| Crystal | Symmetry | Theory | B0 [GPa] |
|---|---|---|---|
| Li₂SrBr₄ | C2/m, no. 12 | r2SCAN+rVV10 | 14 |
| Ta2BS | P63/mmc | r2SCAN | 201 |
| ZrTaOs | Imma, no. 74 | r2SCAN | 216 |
| CsScO₂ | Fd3̄m, no. 227 | r2SCAN | 69 |
| Ba3Zr2O7 | I4/mmm | r2SCAN+rVV10 | 135 |
| W3NiB3 | Cmcm | r2SCAN | 352 |
| Sc₄In₂O₉ | P3̄c1, no. 165 | r2SCAN | 185 |
| MgIn₅S₈ | F4̄3m, no. 216 | r2SCAN | 67 |
| Hf₅C₄O | C2/m, no. 12 | r2SCAN | 240 |
| Sr₂Ga₂TaSbO₁₀ | P2/c, no. 13 | r2SCAN | 117 |
| Cu₂AlBSe₄ | I4̄, no. 82 | r2SCAN | 83 |
| MgGeSb2 | I-42d | r2SCAN+rVV10 | 46 |
| BaTi₄O₉ | Pmmn, no. 59 | r2SCAN | 154 |
| Gd₂Ge₂O₇ | P1, no. 1 | r2SCAN | 121 |
| HfFe₆Al₆ | Immm, no. 71 | r2SCAN | 133 |
| Nd₂Zn₁₅Ge₂ | R3̄m, no. 166 | r2SCAN | 88 |